Calculated properties

[GGA-PBEsol] In4GaSb5 [R3m] (remark: doubtful: two programs disagree under PBEsol): lattice thermal conductivity κL along c at 300 K = 8.568 W/(m·K)